DFT results

rev-vdW-DF2 predicts that Ti(CH3)/Al3Ti(110) (Al termination, Al(CH3) precoverage 5.7 nm⁻²) (slab area 1.4 × 10⁻¹⁴ cm² per cell) (remark: the layer has a lower arrangement that the search missed; the search may have missed a lower arrangement of the layer) has a shortest bond from adsorbate Ti to surface Ti of 2.67 Å, a d(Ti_ads–Al_surf), shortest of 2.75 Å, a d(C_ads–Al_surf), shortest of 2.16 Å, a titanium–carbon bond length in the adsorbate of 2.28 Å and a length of the longest C-H bond within the adsorbed species of 1.12 Å.